Simulation summary

| Compound | Symmetry | Case | Theory | Remark | Result |
|---|---|---|---|---|---|
| amorphous Ga-Zn oxide (Ga:Zn = 1:1) | - | Ga atom (bonded to 4 O; 3.42 Å from the defect) at an O vacancy holding one H (charge +1; as H on metal; the missing O was bonded to 1 Ga and 3 Zn; nearest metals Zn at 1.7 Å, Zn at 2.0 Å, Ga at 2.1 Å, Zn at 2.9 Å and Ga at 3.4 Å) | HSE06 on r²SCAN geometries | such values missed their lab check; a learned potential made the glass | nuclear quadrupole coupling constant C_Q of ⁷¹Ga 13.7 MHz |
| non-crystalline In–Ga–Zn oxide with [In]:[Ga]:[Zn] = 2:1:2 | - | Zn atom (neighbours O at 1.89, 2.04 and 2.08 Å; H at 1.64 Å; nearest metal In at 2.79 Å; 1.64 Å from the defect) at interstitial H (charge -1; as H on metal; nearest metals Zn at 1.6 Å, In at 2.1 Å, In at 2.6 Å, In at 3.0 Å and In at 3.4 Å) | HSE06 ΔSCF on r²SCAN geometries | not checked against measurements; a learned potential made the glass; usually not the lowest form at this charge; without the cell's charged background, about 0.2 eV higher per unit of positive charge | zinc 2p core-level binding energy minus its mean value in the film without defects -0.06 eV |
| β-Si₃N₄(0001) with NH₂ and NH coverages of 6.0 and 6.0 nm⁻² | - | band of the antisymmetric Mo-F stretch of F bonded to Mo (mixed with the motion of the slab's own bonds; 2 modes per cell) at the reacting site after the step N-H* + MoF6 → N-MoF5* + HF, 1.5 nm² per periodic cell | rev-vdW-DF2 | other bonds also changed, which the equation doesn't show; the product may have lower forms | mean length of the bonds involved in the stretch 1.909 Å |
| OH-terminated bixbyite In₂O₃(111) with a bridging OH density of 3.4 nm⁻² | - | surface In atom (bonded to 5 O, and to O of the adsorbate; 1.4 Å below the adsorbate-free surface's top heavy atom; one of 2 alike) beside the adsorbed product of the step OH* + MeOH → OMe* + H2O, at a coverage of 0.56/nm² | PBEsol ΔSCF on r²SCAN+rVV10 geometries | its calibration, in a metal, may not carry over; the product may have lower forms | In 3d5/2 BE (vs. E_vac of the adsorbate-free surface, one-point calibration to experiment) 448.35 eV |
| hexagonal lanthanum oxide | - | vacancy–strontium complex (V(O)–Sr(La)), charge-state-specific ground-state geometry | DD-r²SCAN | its two charges lie on unlike sites or axes; not checked against measurements | E(+1/0) - E_VBM 4.31 eV; dε(+1/0)/dP, referenced to the VBM 27 meV/GPa; pressure derivative of the (+1/0) level depth below the conduction-band minimum -24 meV/GPa |
| cubic RuAl (ruthenium aluminide) | Pm3̄m | chromium substituting for aluminum (Cr(Al)) | optB86b-vdW on r²SCAN geometries | not checked against measurements | defect formation energy of dissolved Cr, chemical potentials fixed by bulk Cr and bulk Al 1.18 eV |
| ligand-exchange pathway from RhCl₃ + SiH₂Cl₂ to RhHCl₂ + SiHCl₃ in the gas phase | - | - | PW6B95-D3(BJ)//ωB97X-D3(BJ) | not checked against measurements; DFT didn't confirm the whole path; a ground state's spin is unsure; part of the path wasn't followed, so the barrier may be higher | transition-state enthalpy at 298 K relative to the separated reactants, triplet path -40.7 kJ mol⁻¹ |
| reaction CHCCH(O)CHCCH* + O* → CHCCHCH(O)CC* + OH* on the Rh(100) surface | - | - | rev-vdW-DF2 | not checked against measurements | ΔE_rxn (species adsorbed separately) 0.21 eV |
| H₂O₂/F⁻ oxidation of the Si-H bond in the SiGe cluster model SiH(GeH₃)₂-H, in water | - | 3 additional explicit water molecules, 1 M preassociated etchant, stepwise oxidation | PBE0-D3(BJ)/SMD//B3LYP-D4 | this method missed its lab check; the change with temperature is unreliable | log10 of the per-bond transition state theory rate in s⁻¹ at 80 °C with 1 M preformed etchant complex -5.3 |
| substitutional W on the Si site 0.5 Å below the Si/Ti-terminated C54-TiSi₂(131) surface | - | unit cell with a < b < c | BEEF-vdW on rescaled rev-vdW-DF2 geometries | the same calculation in rev-vdW-DF2 missed its lab check on pure metals | W-for-Si substitution energy vs. solid tungsten and silicon 1.21 eV; E_seg (vs. equivalent site 4.6 Å deep, negative when this site is preferred) -0.81 eV |
| cleavage of the Si–N bond by aqueous H₂PO₄⁻ in the Si(CH₃)₂(NH₂)-NHSiH₃ cluster model of SiCN | - | associative pathway, 3 additional explicit waters, etchant concentration 1 mol/L | ωB97M-V/C-PCM//B3LYP-D4 | this method missed its lab check; the change with temperature is unreliable; ωB97M-V's Si-N barriers are far below those from measured etch rates | lg(k/s⁻¹) per bond from Eyring theory at 80 °C and c(etchant) = 1 mol/L 2.1; lg(k/s⁻¹) per bond from Eyring theory at 160 °C and c(etchant) = 1 mol/L 2.3 |
| polar orthorhombic (Pca21) HfO2 with N on 3.12% of the anion sites and compensating vacancies on 1.56% of the O sites | - | clamped to the polar phase's (111) plane at -2% biaxial strain, in its own lowest orientation, Hf32O61N2 cell | HSE06 on r²SCAN+rVV10 geometries | not checked against measurements | calculated electronic band gap (counting any defect levels) 4.8 eV |
| a shorted capacitor of tetragonal (P4mm) PbZr0.5Ti0.5O3 (001) between Rh(001) electrodes | - | 16 cation planes thick, ending in (Zr,Ti)O2 below and PbO above, ordered alloy, fcc Rh strained to fit the film, single domain, polarized away from the top interface, planes counted from the interface that the polarization points away from | r²SCAN+rVV10 | not checked against measurements; the electrode is strained by up to 6.0%; an interface reacted | PDOS of cation plane 13 at the Fermi level 0.00042 per eV per cation; PDOS of cation plane 14 at the Fermi level 0.0046 per eV per cation; PDOS of cation plane 15 at the Fermi level 0.016 per eV per cation; PDOS of cation plane 16 at the Fermi level 0.14 per eV per cation |
| CoCl₂* → CoCl* + Cl* step on Si-terminated CoSi₂(111) at a CH₃ precoverage of 5.4 nm⁻² | - | slab cell with a surface area of 1.12 nm² | harmonic transition-state theory on rev-vdW-DF2 | this method missed its lab check on clean surfaces' barriers; the surface itself rearranges; the layer rearranges into a lower form than its reference; the saddle has no imaginary mode on a rigid slab | log10 of the forward rate constant in s⁻¹ at 200 °C 6.5; log10 of the forward rate constant in s⁻¹ at 300 °C 7.6; log10 of the forward rate constant in s⁻¹ at 400 °C 8.3; log10(k_rev/s⁻¹) at 300 °C, per site at unit coverages 4.3 |
| additional S atom in a-Ti₃₅Si₂₂N₄₃ | - | in one cell, at the highest saddle of the easiest endless path, with nearby atoms Ti 2.29, Ti 2.30, Si 2.39, Ti 2.46, Si 2.59 Å away, without zero-point energy | r2SCAN | not checked against measurements; a site's energy may be too low, if the glass itself settled; for H in metallic glasses such barriers are mostly above the measured ones; a learned potential made the glass | energy barrier to diffusion E_diff 3.90 eV |
| surface-bound Mo[(CH₃)₃CN]2 on Mo₅Si₃(110) with silicon termination | - | - | rev-vdW-DF2 | - | d_min(Mo–Si), adsorbate Mo to surface Si 2.31 Å; minimum Mo-Mo bond length between adsorbate and surface 2.79 Å; d_min(N–Mo), adsorbate N to surface Mo 2.11 Å; longest intra-adsorbate C-C bond length 1.54 Å; length of the longest Mo-N bond within the adsorbed species 2.23 Å; C–N bond distance in the adsorbate 1.51 Å |
| non-crystalline In–Ga–Zn oxide with [In]:[Ga]:[Zn] = 2:3:1 | - | O atom (bonded to 1 In and 2 Ga; to 1 In, 2 Ga and 1 Zn without the defect; 3.04 Å from the defect) at interstitial H (charge -1; as a hydroxyl; nearest metals Zn at 2.3 Å, Zn at 2.4 Å, In at 2.6 Å, Ga at 2.6 Å and Ga at 2.7 Å) | LAK on r²SCAN geometries | such values missed their lab check; a learned potential made the glass; metals trap two of the electrons, and in HSE06 such forms are almost never as stable as charge +1; includes a lasting rearrangement of the glass | ¹⁷O quadrupole coupling constant (C_Q) 3.07 MHz |
| amorphous In-Ga-Zn oxide (In:Ga:Zn = 5:1:6) | - | O atom (neighbours Ga at 1.89 Å (which has 4 O), Zn at 1.96 Å (4 O), In at 2.24 Å (5 O), Zn at 2.27 Å (5 O)), defect-free, quenched sample 6 | HSE06 ΔSCF on r²SCAN geometries | not checked against measurements; a learned potential made the glass | oxygen 1s core-level binding energy minus its mean value in the film without defects 0.41 eV |
| H-saturated 4H-SiC(0001̄) (one H on each topmost C) after 2.0 HCl/nm² of adsorption | - | removal of one surface atom as SiCl(g), 0.98 nm² slab cell | RPBE//r²SCAN+rVV10 | not checked against measurements; a rebuilt layer, which a real surface needn't reach; an upper bound; on the hexagonally stacked one of this polytype's two terraces | minimum removal energy over the sites sampled, any ligands coming from the surface 7.84 eV |
| an As vacancy with added F near the interface of Al2O3 on cation-terminated In0.5Ga0.5As(001) | - | 2.0 Å into the In0.5Ga0.5As from interface 1, the upper cation-terminated (001) face of In0.5Ga0.5As against Al2O3 | HSE06 | one site in one model | M_tot (spin) for charge state -1 1 μ_B; F–Ga bond length, the shortest bond of the F atom, in charge state -1 1.871 Å; IAO charge on the fluorine atom (q = -1) -0.52 e; largest atomic Hirshfeld spin population, on Ga, charge state -1 0.30 μ_B |
| (2×2)-O_fcc/Ir(111) at θ_O = 0.25 | - | Co atom (bonded to 5 C and Co) of intact adsorbed dicobalt hexacarbonyl tert-butylacetylene, at a coverage of 0.98/nm² | r²SCAN ΔSCF on r²SCAN+rVV10 geometries | not checked against measurements; at best metastable, as a reacted form is lower; less sure for a transition metal in a compound | core-level Co 2p3/2 binding-energy shift (relative to Co bonded to 5 C and Co in gaseous CCTBA, after adding the adsorbate-free surface's work function) -1.68 eV; initial-state part of the Co 2p3/2 shift (relative to Co bonded to 5 C and Co in gaseous CCTBA, after adding the adsorbate-free surface's work function) 0.52 eV |
| non-crystalline In-Zn oxide of metal composition In:Zn = 1:1 | - | O atom (bonded to 1 In and 2 Zn; to 2 In and 2 Zn without the defect; 3.13 Å from the defect) at an O vacancy holding one H (charge -1; as H on metal; the missing O was bonded to 1 In and 2 Zn; nearest metals Zn at 1.8 Å, In at 2.4 Å, Zn at 2.4 Å, In at 3.4 Å and Zn at 3.7 Å) | r2SCAN | such values missed their lab check; a learned potential made the glass; it may ionize in a larger cell; metals trap two of the electrons, and in HSE06 such forms are almost never as stable as charge +1 | ¹⁷O quadrupole coupling constant (C_Q) 4.63 MHz; asymmetry η_Q of the quadrupole coupling tensor 0.50 |
| gas-phase protolysis Rh(EtCp)(chd) + N2H4 → Rh(NH2NH)(chd) + EtCpH | - | EtCpH: 1-ethylcyclopentadiene, chd: 1,3-cyclohexadiene | PW6B95-D3(BJ)//ωB97X-D3(BJ) | the same calculation in ωB97M-V missed its lab check on transition metals' reaction enthalpies | Δ_rH(298 K) 149.1 kJ mol⁻¹ |
| one Se atom on free-standing monolayer 1H-WSe2 with two Se vacancies, one in each face and as close as they can be | - | landing-site geometry | HSE06-D3(BJ) on r²SCAN+rVV10 geometries | - | calculated band gap at Γ for a periodic sheet of 79 atoms 1.74 eV |